Computed values

Within MACE-MPA-0 (machine-learned potential), Rb2CdGeS4 (I-4) is found to have an elastic constant C11 of 53.98 GPa, an elastic constant C12 of 19.11 GPa, an elastic constant C13 of 18.17 GPa, an elastic constant C33 of 24.22 GPa and an elastic constant C44 of 11.71 GPa.
SbGaS3 (R3c) was studied in PET-OMat-S (machine-learned potential) (remark: doubtful: the cell is unstable against strain in DFT), where its elastic constant C11 equals 52.91 GPa, its elastic constant C12 equals 68.36 GPa, its elastic constant C13 equals 9.75 GPa, its elastic constant C33 equals 42.20 GPa and its elastic constant C44 equals -4.08 GPa.
Within N12, O4SrTe (No. 166) (remark: doubtful: the cell is unstable against strain in DFT) is found to have an elastic constant C11 of 153.3 GPa, an elastic constant C12 of 180.3 GPa, an elastic constant C13 of 89.05 GPa, an elastic constant C33 of 225.5 GPa and an elastic constant C44 of 101.3 GPa.
Within GGA-PBEsol, Mn2Bi (P4/nmm) (remark: not the ground state) is found to have an elastic constant C11 of 104.9 GPa, an elastic constant C12 of 56.39 GPa, an elastic constant C13 of -26.33 GPa, an elastic constant C33 of -270.5 GPa, an elastic constant C44 of 33.90 GPa and a largest spin moment on one atom of 2.939 μB.
Na2S4SnSr (No. 121) was studied in GGA-PBEsol (remark: doubtful: the cell is unstable against strain in DFT), where its elastic constant C11 equals 66.81 GPa, its elastic constant C12 equals 12.44 GPa, its elastic constant C13 equals 17.90 GPa, its elastic constant C33 equals 83.15 GPa and its elastic constant C44 equals 5.90 GPa.
Within MACE-MPA-0 (machine-learned potential), NbO4Pb2 (No. 139) is found to have an elastic constant C11 of 200.9 GPa, an elastic constant C12 of 52.16 GPa, an elastic constant C13 of 65.95 GPa, an elastic constant C33 of 127.7 GPa and an elastic constant C44 of -240.5 GPa.
Within SevenNet-0 (machine-learned potential), CsLuO8S2 (No. 164) is found to have an elastic constant C11 of 72.26 GPa, an elastic constant C12 of 35.37 GPa, an elastic constant C13 of 11.95 GPa, an elastic constant C33 of 21.66 GPa and an elastic constant C44 of -12.82 GPa.
FeRuSiZr (No. 216) was studied in SevenNet-0 (machine-learned potential), where its elastic constant C11 equals 229.1 GPa, its elastic constant C12 equals 163.0 GPa and its elastic constant C44 equals -10.89 GPa.
Within PET-OMAD-S (machine-learned potential), Sn (No. 225) is found to have an elastic constant C11 of 49.64 GPa, an elastic constant C12 of 55.20 GPa and an elastic constant C44 of 11.81 GPa.
Within GGA-PBEsol, Cr2F6Sr (No. 162) (remark: doubtful: the cell is unstable against strain in DFT) is found to have an elastic constant C11 of 25.80 GPa, an elastic constant C12 of 151.0 GPa, an elastic constant C13 of 54.81 GPa, an elastic constant C33 of 59.85 GPa and an elastic constant C44 of 26.67 GPa.
Within PET-OMat-S (machine-learned potential), Al3Ge (No. 225) (remark: doubtful: the cell is unstable against strain in DFT) is found to have an elastic constant C11 of 36.40 GPa, an elastic constant C12 of 76.75 GPa and an elastic constant C44 of 12.06 GPa.
Within PET-OMat-S (machine-learned potential), CSiSnTi (No. 160) (remark: doubtful: the cell is unstable against strain in DFT) is found to have an elastic constant C11 of 104.3 GPa, an elastic constant C12 of 56.51 GPa, an elastic constant C13 of 59.67 GPa, an elastic constant C33 of 242.2 GPa and an elastic constant C44 of -79.91 GPa.
Cu2Ga (No. 164) was studied in PET-OMAD-S (machine-learned potential), where its elastic constant C11 equals 192.4 GPa, its elastic constant C12 equals 109.4 GPa, its elastic constant C13 equals 64.67 GPa, its elastic constant C33 equals 213.2 GPa and its elastic constant C44 equals 22.34 GPa.
AlRh2Ti (No. 123) was studied in HSEsol (remark: doubtful: the cell is unstable against strain in DFT), where its elastic constant C11 equals 234.3 GPa, its elastic constant C12 equals 293.6 GPa, its elastic constant C13 equals 142.8 GPa, its elastic constant C33 equals 414.6 GPa and its elastic constant C44 equals 91.65 GPa.
Ag4OSe (No. 99) was studied in DFT-LDA (remark: doubtful: it relaxed to a cell whose proportions differ from the given one's by over 8%), where its elastic constant C11 equals 103.1 GPa, its elastic constant C12 equals 40.67 GPa, its elastic constant C13 equals 28.79 GPa, its elastic constant C33 equals 36.30 GPa and its elastic constant C44 equals -2.40 GPa.
Ba2CoSbO6 (Fm-3m) was studied in PET-OMat-S (machine-learned potential) (remark: not the ground state), where its elastic constant C11 equals -118.9 GPa, its elastic constant C12 equals 235.7 GPa and its elastic constant C44 equals 89.52 GPa.
Within PET-OMAD-S (machine-learned potential), Na4Sb2Zn (No. 166) is found to have an elastic constant C11 of 33.04 GPa, an elastic constant C12 of 8.11 GPa, an elastic constant C13 of 7.36 GPa, an elastic constant C33 of 40.93 GPa and an elastic constant C44 of -0.46 GPa.
GeInSbSe (No. 156) was studied in SevenNet-l3i5+D3(BJ) (machine-learned potential), where its elastic constant C11 equals 38.17 GPa, its elastic constant C12 equals 40.33 GPa, its elastic constant C13 equals 17.98 GPa, its elastic constant C33 equals 32.89 GPa and its elastic constant C44 equals -15.29 GPa.
Within EAM (force field), Ag2AuZr (No. 139) (remark: doubtful: it relaxed to a cell whose proportions differ from the given one's by over 8%) is found to have an elastic constant C11 of 129.6 GPa, an elastic constant C12 of 134.8 GPa, an elastic constant C13 of 101.0 GPa, an elastic constant C33 of 139.3 GPa and an elastic constant C44 of 37.97 GPa.
Within PET-OMat-S (machine-learned potential), Ag2SrTe2 (No. 164) (remark: doubtful: the cell is unstable against strain in DFT) is found to have an elastic constant C11 of 64.60 GPa, an elastic constant C12 of 33.67 GPa, an elastic constant C13 of 28.22 GPa, an elastic constant C33 of 62.38 GPa and an elastic constant C44 of -9.68 GPa.
Within SevenNet-0 (machine-learned potential), SrMn2Bi2 (P-3m1) (remark: not the ground state) is found to have an elastic constant C11 of 43.42 GPa, an elastic constant C12 of 22.60 GPa, an elastic constant C13 of 25.55 GPa, an elastic constant C33 of 46.52 GPa and an elastic constant C44 of -10.51 GPa.
MnRuW2 (No. 225) was studied in GGA-PBEsol (remark: doubtful: the cell is unstable against strain in DFT), where its elastic constant C11 equals 235.1 GPa, its elastic constant C12 equals 320.8 GPa and its elastic constant C44 equals 100.4 GPa.
Pt2Ni4AlGe5 (I4/mmm) was studied in PET-OMat-S (machine-learned potential), where its elastic constant C11 equals 125.4 GPa, its elastic constant C12 equals 130.8 GPa, its elastic constant C13 equals 117.1 GPa, its elastic constant C33 equals 122.1 GPa and its elastic constant C44 equals -17.97 GPa.
Within GGA-PBEsol, NiTaF6 (Fm-3m) (remark: doubtful: the cell is unstable against strain in DFT) is found to have an elastic constant C11 of 37.41 GPa, an elastic constant C12 of 60.94 GPa and an elastic constant C44 of 4.83 GPa.